DFT results

Crystal & Symmetry & System & Functional & E_vac − E_VBM [eV] \\
\hline
trigonal PtS₂ & P-3m1 & 2D sheet, layer count 3 & LDA & 5.60 \\